HISS+SOC predicts that W3Ge4 (I4/mmm) has a theoretical electronic band gap of 0.00 eV. PBEsol+SOC gives Mn1 P1 Se4 (#12) a magnetization M of 0.36 Bohr magnetons per atom. Experimentally, unstrained CdS (wurtzite, P63mc) has a hole mass of 0.8 m_e. r2SCAN predicts that cadmium(II) sulfide (#119) (at the lattice parameters of MnS) has a harmonic mean of the directional hole effective masses of 0.383 m₀, an elastic stiffness constant C11 of 135.1 GPa, an elastic stiffness constant C12 of 123.2 GPa, an elastic stiffness constant C13 of 127.5 GPa, an elastic stiffness constant C33 of 120.4 GPa and an elastic stiffness constant C44 of 7.90 GPa. PBEsol gives Sr2Ti2O5 (P4/mmm) an elastic stiffness constant C33 of 170.7 GPa, an elastic stiffness constant C44 of 67.95 GPa, a νH of 0.262, a polycrystalline longitudinal elastic wave velocity vl of 7.024 km/s, a vt (polycrystal) of 3.990 km/s and a Debye temperature from elastic constants of 565.0 K. HSE06 gives Ga1 In2 N3 (#115) a theoretical electronic band gap of 1.02 eV. HSE06+D3 gives Pt2 S6 Ti1 (#148) (at a pressure of 1.5 GPa) a cell volume per atom of 18.5 Å³ per atom. r2SCAN+rVV10 gives Cr4Al23 (P63/mmc) a cell volume per atom of 15.1 Å³ per atom. TM predicts that As1 Ca1 Ga2 O7 P1 (#146) has a theoretical Eg (direct) of 3.665 eV. HSE06 gives In3 Mg2 Mn1 S8 (#166) a magnetization M of 0.29 Bohr magnetons per atom. MEAM (force field) gives Cu13 Pd2 (#2) a modulus of rigidity (Hill average) of 50.40 GPa, a modulus of elasticity (Hill average) of 136.0 GPa, a νH of 0.349, a polycrystalline longitudinal elastic wave velocity vl of 4.752 km/s, a vt (polycrystal) of 2.287 km/s and a Debye temperature from elastic constants of 334.9 K. rVV10 predicts that C20H16Br4FeS8Se8 (P-1) has a cell volume per atom of 15.6 Å³ per atom. AM05 gives Pt3GeS4 (Pmm2) (on the lattice of Ni3GeS4) a N(E) within ~0.2 eV of EF of 0.462 states/eV per atom.